Within r2SCAN+rVV10, KBe6I13 [R-3] is found to have an atomic volume of 34.9 Å³/atom.

CuSc3O6 [No. 73] was studied in r²SCAN, where its atomic volume equals 11.6 Å³/atom.

KTi2O2N [No. 164] was studied in r²SCAN, where its atomic volume equals 11.3 Å³/atom.

TlAgZn7Be7S16 [Cm] was studied in r2SCANh, where its atomic volume equals 17.9 Å³/atom.

Within r²SCAN, ZrNi2Cu3 [No. 44] is found to have an atomic volume of 12.8 Å³/atom.

Within r²SCAN, Co3Ni [P63/mmc] is found to have an atomic volume of 10.6 Å³/atom.

CsNi4CuSnS2 [P4/mmm] was studied in r2SCAN+rVV10, where its atomic volume equals 16.6 Å³/atom.

Within r²SCAN, Hf2In2N [No. 187] is found to have an atomic volume of 18.8 Å³/atom.